A neutral O interstitial in fluorite-type PtAl2 (space group Fm-3m) (24-atom cell, Pt-rich) was studied in DFT (PBE) (remark: doubtful: it includes the strain energy of another functional's geometry), where its ΔE_f equals -1.14 eV. PdZn (11-20) (space group R-3m, No. 166) (d_slab = 5.7 Å) was studied in DFT (PBE) (remark: doubtful: it includes the strain energy of another functional's geometry), where its γ_surf equals 1.18 J m-2. Within DFT-LDA, BiSbS3 (space group R3m, No. 160) (remark: doubtful: it includes the strain energy of another functional's geometry) is found to have a ΔH_f of -0.38 eV/atom. Within HSE06@PBE, CaCdF4 (space group R-3m, No. 166) is found to have a calculated largest energy gap near the Fermi level of 6.489 eV and a calculated energy of the lowest unoccupied state relative to the highest occupied state of 6.489 eV.